- orthorhombic Sc3Au2Zn9 (Immm, No. 71): DFT-r2SCAN hyperbolic bandwidth 0.00 eV, mean interband ε″ (800–2500 nm) 45
- MgPt7As2 (I4/mmm): DFT-r2SCAN hyperbolic bandwidth 0.00 eV, mean interband ε″ (800–2500 nm) 37
- monoclinic Y2IrSi (P21/m, No. 11): DFT-r2SCAN hyperbolic bandwidth 0.00 eV, mean interband ε″ (800–2500 nm) 39
- orthorhombic Sc2Zn3Sn3 (Pmmm, No. 47): DFT-r2SCAN hyperbolic bandwidth 0.00 eV, mean interband ε″ (800–2500 nm) 41
- orthorhombic Mg8Pd2Pt (Immm, No. 71): DFT-r2SCAN hyperbolic bandwidth 0.00 eV, mean interband ε″ (800–2500 nm) 49
- tetragonal Sr2Pd4GaSi3 (P-4m2, No. 115): DFT-r2SCAN hyperbolic bandwidth 0.00 eV, mean interband ε″ (800–2500 nm) 38
- rhombohedral Ca2Pt3Si (R-3m, No. 166): DFT-r2SCAN hyperbolic bandwidth 0.00 eV, mean interband ε″ (800–2500 nm) 39
- tetragonal Ni5SbAs (P4/mmm, No. 123): DFT-r2SCAN hyperbolic bandwidth 0.00 eV, mean interband ε″ (800–2500 nm) 30
- LaPd2Si (Cmcm): DFT-r2SCAN hyperbolic bandwidth 0.00 eV, mean interband ε″ (800–2500 nm) 30
- tetragonal Y5PdAl4 (P4/mmm, No. 123): DFT-r2SCAN hyperbolic bandwidth 0.00 eV, mean interband ε″ (800–2500 nm) 30
- tetragonal Rh4Zn (I4/m, No. 87): DFT-r2SCAN hyperbolic bandwidth 0.00 eV, mean interband ε″ (800–2500 nm) 104
- trigonal Rh7Pt2 (P-31m, No. 162): DFT-r2SCAN hyperbolic bandwidth 0.00 eV, mean interband ε″ (800–2500 nm) 66
- LaNi2Ga2 (I4/mmm): DFT-r2SCAN hyperbolic bandwidth 0.00 eV, mean interband ε″ (800–2500 nm) 31
- orthorhombic LaMgIn2 (Cmcm, No. 63): DFT-r2SCAN hyperbolic bandwidth 0.00 eV, mean interband ε″ (800–2500 nm) 33
- tetragonal Y2IrSn (P4/mmm, No. 123): DFT-r2SCAN hyperbolic bandwidth 0.00 eV, mean interband ε″ (800–2500 nm) 27
- monoclinic Li5Mg7 (C2/m, No. 12): DFT-r2SCAN hyperbolic bandwidth 0.00 eV, mean interband ε″ (800–2500 nm) 16
- orthorhombic Ru2Rh3Pt (Cmcm, No. 63): DFT-r2SCAN hyperbolic bandwidth 0.00 eV, mean interband ε″ (800–2500 nm) 113
- tetragonal Zn9Ga2Al (P4/mmm, No. 123): DFT-r2SCAN hyperbolic bandwidth 0.00 eV, mean interband ε″ (800–2500 nm) 33
- monoclinic Ca3NiGa3 (C2/m, No. 12): DFT-r2SCAN hyperbolic bandwidth 0.00 eV, mean interband ε″ (800–2500 nm) 28
- rhombohedral RhTeS2 (R-3m, No. 166): DFT-r2SCAN hyperbolic bandwidth 0.42 eV, mean interband ε″ (800–2500 nm) 12
- monoclinic Y3Au4Si2 (C2/m, No. 12): DFT-r2SCAN hyperbolic bandwidth 0.00 eV, mean interband ε″ (800–2500 nm) 38
- tetragonal TiNi5Ga2 (I4/mmm, No. 139): DFT-r2SCAN hyperbolic bandwidth 0.00 eV, mean interband ε″ (800–2500 nm) 38
- rhombohedral Ta2MnCo3 (R-3m, No. 166): DFT-r2SCAN hyperbolic bandwidth 0.00 eV, mean interband ε″ (800–2500 nm) 54
- hexagonal LaCu2Al (P63/mmc, No. 194): DFT-r2SCAN hyperbolic bandwidth 0.00 eV, mean interband ε″ (800–2500 nm) 38